- GaAlPSb in R3m, +3% equibiaxial strain in (10-10): PET-OMat-S (machine-learned potential) lowest optical phonon at the zone centre (negative if imaginary) 72.94 cm⁻¹
- L1₀-ordered AgAu, under uniaxial strain of +2% in the [100] direction, other dimensions fixed: GGA-PBEsol calculated band gap 0.00 eV
- LaScAlN3 in P3m1, in the YScAlN3 lattice: GGA-PBEsol density of states within about 0.2 eV of the Fermi level 0.089 states/eV per atom
- Ga2PAs in P3m1: GFN1-xTB (tight binding) (remark: without LO-TO splitting) highest zone-center phonon 327 cm⁻¹
- Ba3C in P63/mcm: PET-OMat-S (machine-learned potential) (remark: doubtful: it includes the strain energy of another functional's geometry) formation energy 0.35 eV per atom
- Ti3GeO8 in Cm: GGA-PBE (remark: doubtful: it includes the strain energy of another functional's geometry) formation energy -2.67 eV per atom
- MgZnSe2 in R-3m, +1% uniaxial strain along [0001]: WC (remark: doubtful: the gap is so narrow that the bands may be inverted) hole mass (harmonic mean over directions) 0.583 m_e
- BaPbRu2O6 in Imm2: SevenNet-0 (machine-learned potential) (remark: without LO-TO splitting) highest zone-center phonon 495 cm⁻¹
- BiSb3S6, sheet, uniaxial strain of +0.5% in the sheet plane, transverse to the shortest primitive vector: GGA-PBE transverse strain in the plane -0.018 %
- KBiTi2O6 in C2/m: GGA-PBE volume 16.7 Å³ per atom
- Na5Cd2As3 in I4/mmm: GGA-PBEsol density of states within about 0.2 eV of the Fermi level 0.071 states/eV per atom
- Mg2TiGeO6 in R3: AM05 (remark: doubtful: it includes the strain energy of another functional's geometry) formation energy -2.50 eV per atom